Computed values

| formula | theory | interfacial work of separation [J/m^2] | minimum atom–atom distance between film and substrate [Å] | interface dipole potential [eV] |
|---|---|---|---|---|
| R3c BiFeO3(11-20) on Pnma LaInO3(100) | r2SCAN+rVV10 | 2.38 | 1.93 | 0.91 |